DFT results

With r²SCAN, we obtain for monoclinic Ra2AcRuO6 [C2/m] an energy of formation of -2.55 eV/atom.
Calculations on Sn4TeSe4 [I4/m] with r2SCAN+rVV10 yield a states at the Fermi level per eV per atom of its element (Sn 5s) of 0.24, a states at the Fermi level per eV per atom of its element (Sn 5p) of 0.14, a states at the Fermi level per eV per atom of its element (Te 5s) of 0.022, a states at the Fermi level per eV per atom of its element (Te 5p) of 0.47 and a states at the Fermi level per eV per atom of its element (Se 4p) of 0.39.
Calculations on monoclinic NaTl3Ce2S6 [C2/m] with HSE06 yield a theoretical least direct gap of 1.51 eV, a theoretical band gap with spin-orbit coupling of 1.40 eV and a theoretical least direct gap with spin-orbit coupling of 1.40 eV.
With r2SCAN+rVV10, we obtain for monoclinic C10H10N4O4S2 [P2_1/c] an energy above hull of 183 meV/atom, a cohesive energy of 4.89 eV/atom and a density of 1.82 g/cm³.
With r2SCAN+U, we obtain for orthorhombic CsMnZrF7 [Cmcm] an energy of formation of -3.59 eV/atom.
Calculations on CaAg2Au10 [Fmmm] with r²SCAN yield a states at Fermi level with spin-orbit coupling of 0.24 per eV per atom.
With r²SCAN, we obtain for hexagonal HfAgSi [P-6m2] a theoretical band gap with spin-orbit coupling of 0.00 eV.
Calculations on Fe3Co [Cmmm] with r²SCAN yield a nearest neighbours (Fe–Co) of 2.44 Å and a nearest neighbours (Fe–Fe) of 2.46 Å.
With r2SCAN+SOC, we obtain for monoclinic Mg(ClO4)2 (anhydrous magnesium perchlorate) [P2_1/c] a r2SCAN gap with the coupling of 6.55 eV.
Calculations on La4Pd2Cu5 [P2/m] with r²SCAN yield an interband ε2 (3 eV) of 12 and an interband ε2 (5 eV) of 6.2.
With r²SCAN, we obtain for rhombohedral Y8CN3S3 [R-3m] a reflectance (450 nm) of 17 %, a reflectance (550 nm) of 24 %, a reflectance (633 nm) of 25 % and a reflectance (650 nm) of 27 %.
Calculations on RbMgMnCl5 [C2/c] with r2SCAN+U+rVV10 shifted to the HSE06 gap yield a refractive index at long wavelengths of 1.66, an electronic permittivity of 2.77, a refractive index at 589 nm of 1.69, a birefringence at long wavelengths of 0.023, a birefringence at 589 nm of 0.025 and a Abbe number of 45.
Calculations on tetragonal ScMnNiP2 [I-4m2] with r²SCAN yield a unscreened plasma energy of free electrons of 1.90 eV, a least unscreened plasma energy over polarisations of 1.49 eV, a lowest plasmon of 20.21 eV, a plasmonic quality −ε1/ε2 at 633 nm of 0.13, a sunlight absorbed by an opaque piece of 45 % and a daylight through a 10 nm film of 27 %.
With r2SCAN+U, we obtain for FeAlF6 [R-3] a distance to the next conduction band of its spin of 0.00 eV, a hole mass of 43 m_e, a hole density of states mass of 34 m_e, an effective density of valence states at 300 K of 4.9e+21 per cm³ and a distance to the next valence band of its spin of 0.00 eV.
Calculations on Mg4NiBi2 [I4/mcm] with r²SCAN yield a width of hyperbolic range of 0.00 eV and a mean interband ε2 from 800 to 2500 nm of 52.
Calculations on NaMo6Se8 [R-3] with r²SCAN yield an elastic constant (C11) of 54.1 GPa, an elastic constant (C12) of 33.5 GPa, an elastic constant (C13) of 28.7 GPa, an elastic constant (C33) of 116 GPa, an elastic constant (C44) of 25.4 GPa and an elastic constant (C14) of 9.8 GPa.